Within DFT-PBEsol, HfRh in #221 is found to have a bulk modulus B of 194 GPa.